Simulation summary

H2S adsorbed on amorphous SiO2 with 2.1 OSiMe3 and 2.1 OH per nm² (coverage 0.69 per nm², intact) was studied in RPA+rSE@PBEsol//r²SCAN+rVV10 (remark: not checked against measurements; one small patch, and a learned potential made the glass; the surface is metastable, as it has a lower form), where its adsorption energy, negative when adsorption is favourable equals -0.32 eV.